Simulation summary

Compound	Space group	System	Functional	Remark	Result	experiment
Ni3Ti-type Pd<sub>3</sub>Ti	-	V<sub>Pd</sub><sup>0</sup>	r2SCAN with the RPA's correction	-	RPA-corrected palladium vacancy formation energy 2.33 eV	-
InGa2Sb3	Cc	-	r2SCAN+rVV10	-	ΔE<sub>f</sub> -0.2 eV per atom	-
WScN<sub>3</sub>	No. 161	-	hybrid DFT (HSE06)	-	net spin moment 0.0 μB per atom	-
LiGdSiO4	P4122	-	DFT (r2SCAN)	the magnetic order is undecided	maximum magnetic moment on an individual atom 6.82 μ_B; magnetization 0.00 T; energy gain of the FM state over the most stable alternative spin configuration -1 meV per magnetic atom	-
Ta<sub>2</sub>CsO<sub>5</sub>F	No. 119	-	DFT (r2SCAN)	-	net spin moment 0.0 μB per atom	-
BaHfSe3	Pnma	-	r2SCAN+rVV10	-	E<sub>b</sub> (hydrogenic donor) 1.8 meV; orbit radius of a donor electron in the hydrogenic model 75.5 Å; static dielectric constant for point-charge screening 54.6	-
Sc3Mo8N16	R-3m	(0001) surface	DFT (r2SCAN)	-	workfunction 7.2 eV	-
Al<sub>4</sub>Cd<sub>2</sub>S<sub>7</sub>	No. 42	-	G₀W₀@r2SCAN (with r2SCAN's spin-orbit coupling added)	-	calculated minimum direct band gap (G0W0+SOC) 3.29 eV; calculated difference between the direct and fundamental band gaps (G0W0+SOC) 0.12 eV	-
SnSe2	P2/m	-	r2SCAN+rVV10	-	D<sub>calc</sub> 5.83 g/cm^3; decomposition energy ΔE<sub>d</sub> (compound minus competing phases) 29 meV atom⁻¹; atomization energy per atom 3.37 eV per atom	SnSe2 (P-3m1): cohesive energy 3.03 eV per atom (heats of formation); SnSe2 (trigonal, P-3m1): density 6.01 g/cm³
TiBiNaO<sub>4</sub>	No. 57	-	r2SCAN+rVV10	-	D<sub>calc</sub> 6.08 g/cm^3; decomposition energy ΔE<sub>d</sub> (compound minus competing phases) 71 meV atom⁻¹; atomization energy per atom 5.16 eV per atom	-
BeSrGeO<sub>4</sub>	No. 173	-	DFT (r2SCAN)	-	ΔE<sub>f</sub> -2.6 eV per atom	-
InYO<sub>2</sub>	No. 166	-	r2SCAN+rVV10	-	D<sub>calc</sub> 5.82 g/cm^3; atomization energy per atom 5.84 eV per atom; electronic DOS g(E<sub>F</sub>) 0.097 per eV per atom	-
Hf3C2S2	R-3m	(0001) surface, slab: large	DFT (r2SCAN)	-	E<sub>ads</sub>(F) from r2SCAN 1.44 eV	-
Ba<sub>5</sub>Rb<sub>2</sub>F<sub>12</sub>	No. 166	-	r2SCAN+rVV10	-	volume 21 A^3/atom	-
mercuric subsulfate (Hg<sub>3</sub>O<sub>2</sub>(SO<sub>4</sub>))	No. 144	-	r2SCAN+rVV10	-	D<sub>calc</sub> 8.50 g/cm^3; decomposition energy ΔE<sub>d</sub> (compound minus competing phases) -42 meV atom⁻¹; atomization energy per atom 3.17 eV per atom	Hg3O2(SO4) (schuetteite, P3121): density 8.18 g/cm³
TiPdSrBaO<sub>6</sub>(1 1 0) slab	No. 216	-	DFT (r2SCAN)	-	ionization potential (IP) 6.0 eV	-
Sc17InTe9S18	Imm2	-	HSEsol	-	ΔE<sub>f</sub> -1.8 eV per atom	-
Al<sub>2</sub>InScO<sub>6</sub>(1 0 2) slab	No. 33	-	DFT (r2SCAN)	-	surface energy per unit area 1.6 J m⁻²	-
NbRaO<sub>3</sub>(10-11) slab	No. 194	-	r2SCAN+rVV10	-	surface energy per unit area 1.3 J m⁻²	-
W<sub>2</sub>RbO<sub>6</sub>	No. 65	-	hybrid DFT (HSE06)	-	calculated energy band gap 0.0 eV	-
Zn24S23	Pm	(100) surface	DFT (r2SCAN)	-	surface energy per unit area 0.5 J m⁻²	-
GeAs2O7	Pnn2	-	r2SCAN+rVV10	-	volume 13 A^3/atom	-
indium(III) phosphate (InPO<sub>4</sub>)	No. 88	-	DFT (r2SCAN)	-	ΔE<sub>f</sub> -2.2 eV per atom	-
Y<sub>2</sub>NaOF<sub>5</sub>(0 0 1) slab	No. 119	-	DFT (r2SCAN)	-	surface energy per unit area 0.6 J m⁻²	-